Simulation summary

When fluorite-type SiO2 (Fm-3m) is calculated with DFT (PBEsol), the relative energy vs. the C2221 polymorph is 1121 meV per atom.